amorphous SiO2 with free OH at a surface density of 1.4 groups/nm², recoil ejection of Si from the surface, Si recoil perpendicular to and away from the surface, site 1.27 Å below the outermost atom, 4 Si–O surface bonds, cell area 1.45 nm², 0 K by r2SCAN molecular dynamics (remark: not checked against measurements; a learned potential made the glass) → estimated residual outward kinetic energy of Si after escape, for a recoil energy of 23.43 eV 0.49 eV, estimated residual outward kinetic energy of Si after escape, for a recoil energy of 27.56 eV 5.65 eV